Simulation summary

We ran r²SCAN+D3(BJ) on a Ga_{Cd} center in Cd2ZnCl6 in No. 164 (12.5% Ga) and found that its total spin moment ms of the cell is 1 Bohr magnetons and its maximum spin magnetic moment on a single atom is 0.437 Bohr magnetons.
We ran PBEsol on an Al_{Ge} center (site 2 of 2) in HfZrGe2O8 in No. 82 (1 in 4) and found that its total spin moment ms of the cell is 1 Bohr magnetons and its maximum spin magnetic moment on a single atom is 0.102 Bohr magnetons.